Computed values

| Compound | Symmetry | Theory | Remark | Result |
|---|---|---|---|---|
| InScTe2 | R-3m | r2SCAN+rVV10 | - | modulus of rigidity (G) 24 GPa; elastic modulus (E) 60 GPa |
| Ir2Gd7Te2 | Imm2 | r2SCAN+rVV10 | the magnetic order is undecided | net spin moment 0.00 μB per atom |
| Nb2PdTe6 | C2/m | r2SCAN+rVV10 | - | atomic volume 26.5 A^3/atom |
| BeSiAsP | I2_12_12_1 | r2SCAN+rVV10 | - | heat of formation -0.36 eV/atom |